First-principles data

the breaking of the Sn-O bond in a cluster model of SnO2, Sn(OH)3-OSn(OH)3, on reaction with H2PO4⁻ in the aqueous phase (3 additional explicit H₂O, etchant at 1 mol L⁻¹, path starting with binding of the new group at the metal center) was studied in ωB97M-V/SMD//B3LYP-D4 (remark: this method missed its lab check; includes the metal's uptake of water; the metal may hold too few waters; forms with a further bridge, which can be much lower, were left out), where its electronic energy of the reactant complex relative to the separated reactants equals -131.7 kJ/mol, its electronic energy of the first transition state relative to the separated reactants (Sn-O forms) equals -134.6 kJ/mol, its electronic energy of the intermediate relative to the separated reactants (with the bond whole and a new group other than water on the metal) equals -183.1 kJ/mol, its electronic energy of the second transition state relative to the separated reactants (Sn-O breaks) equals -150.3 kJ/mol and its electronic energy of the product complex relative to the separated reactants equals -153.6 kJ/mol.
a head-to-tail 90° (101) domain wall in tetragonal PbTiO3 containing a substitutional Al_Ti defect (q = -1, defect at (x, y, z) = (0.5, 0.5, 0.5) in the nonpolar parent cell, 1 defect/89 Å² of DW) was studied in r²SCAN on r²SCAN+rVV10 geometries (remark: not checked against measurements; the periodic cell distorts the wall's potential step; uncorrected for its images' field, which can attract the wall; a lower bound), where its highest overall climb for the wall to pass the defect (easier direction) equals 0.153 eV and its highest overall climb for the wall to pass the defect (harder direction) equals 0.154 eV.
Within HSE06 on r²SCAN geometries, an O atom (bonded to 1 Ga and 2 Zn; 3.69 Å from the defect) at an O vacancy holding two H (charge +2; as one H on metal and a hydroxyl; the missing O was bonded to 1 In, 1 Ga and 1 Zn; nearest metals Ga at 1.8 Å, In at 2.1 Å, Zn at 2.6 Å, Ga at 3.1 Å and Zn at 3.8 Å) in low-density amorphous InGaZnO4 (4.75 g/cm³) (remark: such values missed their lab check; a learned potential made the glass) is found to have a quadrupole coupling C_Q of ¹⁷O of 4.71 MHz.
Within transition-state theory on ωB97M-V//PBE0-D3(BJ), the gas-phase reaction Mo(OEt)5 → MoH(OEt)4 + MeCHO (remark: not checked against measurements) is found to have a log10 of the high-pressure rate constant in s⁻¹ (200 °C) of -5.7, a log10 of the high-pressure rate constant in s⁻¹ (300 °C) of -2.3 and a log10 of the high-pressure rate constant in s⁻¹ (400 °C) of 0.1.
MoCl5 adsorbed on amorphous Si3N4 with 4.3 NH2 and 4.3 NH per nm² (coverage 0.86 per nm², intact) was studied in rev-vdW-DF2//r²SCAN+rVV10 (remark: not checked against measurements; one small patch, and a learned potential made the glass; the surface is metastable, as it has a lower form), where its adsorption energy (negative if bound) equals -1.46 eV.
The reaction Si-O + H2 → Si-H + H-O of one molecule with one Si-O bond in bridged organosilica glass (SiCOH) with 25% CH2 and 75% O bridges (simulated as Si32C16O48H32) (attack on Si bonded to 3 O and 1 C, cleaving one typical 1.62 Å bond to O that bridges 2 Si at 138°) was studied in PBE0-D3(BJ) on r²SCAN+rVV10 geometries (remark: the glass is a bond-switching model), where its computed gap of the cell at Γ (before the molecule comes) equals 7.01 eV, its computed gap of the cell at Γ (with the molecule beside it, before it reacts) equals 7.04 eV, its computed gap of the cell at Γ (at the transition state) equals 6.62 eV and its computed gap of the cell at Γ (in the product) equals 7.01 eV.
Within r²SCAN+rVV10, the reaction O-H* + MoO2Cl2 → O-MoOCl2(OH)* on hydroxylated (-111) surface of monoclinic ZrO2, with 4.5 bridging OH groups per nm² (1.33 nm² supercell) is found to have a Bader charge of the reacting H atom at the transition state of 0.63 e and a Bader charge of the reacting Mo atom at the transition state of 2.63 e.
single Ag atom on suspended single-layer 1H-MoS2 with one V_S in the top face was studied in RPBE on r²SCAN+rVV10 geometries (remark: not checked against measurements), where its barrier to pass through the sheet from where it lands (from above) equals 6.40 eV and its barrier to pass through the sheet from where it lands (from below) equals 5.20 eV.
Within scalar-relativistic r²SCAN, the Cl–Te pair (neutral atoms, isolated) (lowest electronic state found, unrestricted calculation) is found to have a net number of unpaired spins (2 Å apart) of 1 and a net number of unpaired spins (2.2 Å apart) of 1.
The etch step (*O)3SiF + HCl(g) → (*O)2SiClF + *OH (HCl breaking the Si-O back bond) on OH-terminated a-SiO2, 4.1 OH/nm² (four-coordinate silicon site, initial bond distances 1.58 Å to fluorine and 1.60, 1.61 and 1.63 Å to oxygen, 1.45 nm² cell) was studied in transition-state theory on ωB97M-V//r²SCAN+rVV10 with a CCSD(T) cluster correction (remark: r2SCAN+rVV10 missed its lab check on barriers; one patch of a glass that a learned potential made; one site of one small amorphous model; the reference surface relaxed to a lower form; the surface is metastable, as it has a lower form), where its log10 of the rate of crossing the barrier in s⁻¹ (from the gas at 1 Torr, per free site, 25 °C) equals -19.2, its log10 of the rate of crossing the barrier in s⁻¹ (from the gas at 1 Torr, per free site, 250 °C) equals -10.0, its log10 of the rate of crossing the barrier in s⁻¹ (from the gas at 1 Torr, per free site, 600 °C) equals -5.1, its log10 of the rate constant of crossing the barrier in s⁻¹ (from the adsorbed state, 25 °C) equals -12.9 and its log10 of the rate constant of crossing the barrier in s⁻¹ (from the adsorbed state, 250 °C) equals -2.2.
an interstitial In solute atom in hydrogenated amorphous silicon carbonitride SiCN:H (39% H) (charge state +1, EF at midgap, averaged over the lowest-energy site of each cell) was studied in HSE06 on r²SCAN geometries (remark: not checked against measurements; the glass is a bond-switching model; the glass settled further in some cells), where its solution energy (against a free In atom) equals -0.87 eV.
Within HSE06, interstitial O in 2H-WSe2 in P63/mmc (remark: a further charge may be stable; a lower state may be missing; this method missed its lab check) is found to have an only stable charge of 0.00 e.
Within optB88-vdW//r²SCAN+rVV10, an inhibitor layer of butanal (bound by butanal → C4H8O*) on Cu2O(100) with 5.6 bridging OH per nm² (a model of copper's native oxide) (1.43 nm² cell) (remark: r2SCAN+rVV10 missed its lab check on layers' densities and losses; sensitive to the site; this layer may not form) is found to have a reaction energy per added molecule (from 4.2 to 4.9 per nm²) of -0.38 eV and a reaction energy per added molecule (from 4.9 to 5.6 per nm²) of 0.15 eV.
Within r²SCAN+rVV10//rev-vdW-DF2, NH2 adsorbed on Pt(111) (surface cell area 1.29 nm²) (remark: the surface itself rearranges) is found to have a mean formation energy per adsorbate (7.8 per nm², against NH3(g) and H2(g)) of 0.11 eV.
Within rev-vdW-DF2, the reaction CH2C(CH2)OH* → CH2C(CH)OH* + H* on Ir(111) (remark: not checked against measurements) is found to have a reaction energy (each species adsorbed separately) of -0.06 eV.
An O atom (bonded to 2 In and 1 Zn; 2.89 Å from the defect) at an O vacancy holding one H (charge -1; as H on metal; the missing O was bonded to 2 Ga and 1 Zn; nearest metals Ga at 1.7 Å, Ga at 1.9 Å, Zn at 2.4 Å, Ga at 2.6 Å and Ga at 3.7 Å) in amorphous In-Ga-Zn-O (In:Ga:Zn = 2:1:1) was studied in r2SCAN (remark: not checked against measurements; a learned potential made the glass; the structure isn't a minimum in HSE06; metals trap two of the electrons, and in HSE06 such forms are almost never as stable as charge +1; without the cell's charged background, about 0.2 eV higher per unit of positive charge; with the core hole its sign may differ), where its initial-state O 1s binding-energy shift (relative to its element's mean in the defect-free film) equals -0.44 eV and its initial-state O 1s binding-energy shift (relative to the same atom without the defect) equals 0.00 eV.
Within r2SCAN, an interstitial Li solute atom in hydrogenated amorphous silicon carbonitride SiCN:H (39% H) (net charge +1, mean of the cells) (remark: the glass is a bond-switching model) is found to have a Bader charge of Li (at the transition state of migration) of 0.92 e, a net spin moment (at the transition state of migration) of 0 μB, a distance from Li to its nearest atom (at the transition state of migration) of 1.92 Å and a strain energy of the glass (at the transition state of migration) of 0.41 eV.
an isolated pair of neutral Fe and Br atoms (lowest electronic state found, spin-unrestricted) was studied in scalar-relativistic r²SCAN, where its expectation value of S² (0.25 Å apart) equals 0.75, its expectation value of S² (0.3 Å apart) equals 0.75, its expectation value of S² (0.35 Å apart) equals 3.75, its expectation value of S² (0.4 Å apart) equals 3.75, its expectation value of S² (0.45 Å apart) equals 3.76 and its expectation value of S² (0.5 Å apart) equals 3.76.
Within TASK on r²SCAN geometries, Si (Fd-3m) with Sb on 1.56% of the Si sites (7.7×10²⁰ cm⁻³) (periodic array of neutral dopants, at the undoped r2SCAN lattice, no spin-orbit coupling) (remark: not checked against measurements) is found to have a shift of the valence band edge on doping (aligned at the host's cores) of -0.043 eV, a spectral weight kept by the valence band edge of 99 %, a share of the valence band edge on Sb of 3.1 %, a shift of the conduction band edge on doping (aligned at the host's cores) of -0.075 eV, a spectral weight kept by the conduction band edge of 97 % and a share of the conduction band edge on Sb of 4.9 %.
AlH(iPr-amd) adsorbed on Al/Ni-terminated NiAl(110) (iPr-amd: N,N'-diisopropylacetamidinate) was studied in rev-vdW-DF2, where its longest C-N bond length within the adsorbate equals 1.46 Å and its Al-H bond length within the adsorbate equals 1.88 Å.
An ordered monolayer of the thiol C11H24OS (R-SH → RS* + ½ H2, R = 11-hydroxyundecyl) on bare Cu(100) (4.51 molecules per nm², 2 per cell) was studied in BEEF-vdW on rev-vdW-DF2 geometries (remark: not checked against measurements; without the metal adatoms that real thiolates bind), where its reaction energy per molecule (from the uncoated surface and the gas, negative if favourable) equals -1.83 eV.
The band of the symmetric Si-Cl stretch of Cl bonded to Si (one mode per cell) at the reacting site after the step SiH2Cl2(g) → SiHCl2* + H* (at neighbouring atoms of two dimers in one row (bare Ge and bare Ge)) on clean Si(001)-(2×1) surface (cell area 2.4 nm²) was studied in PBEsol (remark: the product may have lower forms), where its mean length of the stretching bonds equals 2.059 Å.
Within LAK on r²SCAN geometries, an O atom (neighbours In at 2.05 Å (which has 3 O), In at 2.10 Å (6 O), In at 2.19 Å (6 O); 3.58 Å from the defect) at an O vacancy holding one H (charge 0; as H on metal; the missing O was bonded to 2 In and 2 Zn; nearest metals In at 2.0 Å, Zn at 2.0 Å, In at 2.2 Å, Zn at 2.7 Å and Ga at 3.6 Å) in amorphous In-Ga-Zn-O (In:Ga:Zn = 5:1:6) (remark: a learned potential made the glass; this form is never the stable one in HSE06) is found to have a net s spin on the atom (in its PAW sphere) of 0.004 electrons and a net p spin on the atom (in its PAW sphere) of 0.069 electrons.
the gas-phase ligand exchange Ti(N(CH3)2)4 + Si2H6 → TiH(N(CH3)2)3 + CH3N(CH3)SiH2SiH3 was studied in PW6B95-D3(BJ)//ωB97X-D3(BJ) (remark: not checked against measurements; the saddle lies below the separated products), where its activation enthalpy at 298 K (from separated reactants, singlet path) equals 34.3 kJ/mol.
Within rev-vdW-DF2, the reaction RhO(MeCp)* → Rh(MeCp)* + O* on Rh(111) (remark: this method missed its lab check) is found to have an activation barrier from the adsorbed reactant of 0.16 eV.
CO adsorbed on Ru(10-15) precovered with 14.8 O per nm² (1.35 nm² cell) was studied in rev-vdW-DF2 (remark: the search may have missed a lower arrangement of the layer), where its shortest bond from adsorbate C to surface Ru equals 1.92 Å and its C-O bond length within the adsorbate equals 1.14 Å.
InGaZnO4 (R3m) with W on 11.1% of the Zn sites (1.4×10²¹ cm⁻³) (crystal with Ga and Zn in separate layers, periodic array of neutral dopants, at the undoped r2SCAN lattice, site symmetry m, no spin-orbit coupling) was studied in HSE06 on r²SCAN geometries (remark: not checked against measurements), where its dopant scattering potential for electrons (rms matrix element times cell volume, between states 0.73 Å⁻¹ apart and 1.51 eV from the band edge) equals 20 eV Å³.
A Cl atom (bonded to Ti, and to 3 Mo of the surface; one of 2 alike) of intact adsorbed TiCl4 on bare Mo(110) surface (0.89 nm⁻² coverage) was studied in RPBE ΔSCF on r²SCAN+rVV10 geometries (remark: not checked against measurements; partly dissociated, with a bond stretched by over 18%; at best metastable, as a reacted form is lower), where its core-level Cl 2p3/2 binding-energy shift (relative to Cl bonded to Ti in gaseous TiCl4, after adding the adsorbate-free surface's work function) equals -1.89 eV.
Within optB88-vdW//rev-vdW-DF2, *OSiO → *SiO + *O on CoSi2(111) (Si-terminated) (remark: not checked against measurements) is found to have a reaction energy (each species adsorbed separately) of 1.16 eV.
Within rev-vdW-DF2//r²SCAN+rVV10, the etch reaction 1/2 Al2O3(s) + 3 HCl(g) + pyridine(g) → AlCl3(py)(g) + 1.5 H2O(g) (py = pyridine) of crystalline Al2O3 in R-3c (remark: only r2SCAN+rVV10 has a lab check's verdict) is found to have an overall reaction energy per atom removed of -0.34 eV.
solid C4H9F3Si (SMILES C[Si](C)(C)C(F)(F)F) (molecular crystal, sp. gr. P21/m, Z(primitive) = 2) was studied in rev-vdW-DF2 (remark: this method missed its lab check on differences between like compounds; this functional's sublimation energies depend on the pseudopotentials), where its static sublimation energy (no vibrations) equals 55.3 kJ/mol, its sublimation enthalpy at 298 K equals 50.2 kJ/mol, its energy to separate the crystal into unrelaxed molecules equals 56.1 kJ/mol and its energy change of a free molecule on relaxing from its shape in the crystal equals -0.8 kJ/mol.
gaseous YH3 (name: yttrium trihydride) was studied in r²SCAN-D4//ωB97X-D3(BJ) (remark: not checked against measurements), where its vertical ionization energy equals 9.03 eV, its adiabatic ionization energy (the cation is rearranged) equals 7.27 eV, its vertical electron affinity equals 0.80 eV, its adiabatic electron affinity equals 0.97 eV and its anion vertical detachment energy equals 1.05 eV.